methylated amorphous SiO2 (a model of SiOCH), with 2.8 Si-CH3 and 1.4 OH per nm², reaction O-H* + Ru(chd)(CO)3 → O-Ru(CO)3(chd·H)* (Ru(chd)(CO)3 = tricarbonyl(1,3-cyclohexadiene)ruthenium), 1.45 nm² cell, gas at 10 Pa
functional: transition-state theory on r2SCAN+rVV10
remark: this method missed its lab check on sticking probabilities; one patch of a glass that a learned potential made; the product can fall back, so it assumes a further step that takes 1 s; the slab may have a lower form
log10 of the site-normalised net rate (s⁻¹) at 150 °C, parallel reactions not considered: -11.4
log10 of the site-normalised net rate (s⁻¹) at 250 °C, parallel reactions not considered: -12.2
log10 of the site-normalised net rate (s⁻¹) at 350 °C, parallel reactions not considered: -12.7
log10 of the site-normalised net rate (s⁻¹) at 450 °C, parallel reactions not considered: -13.1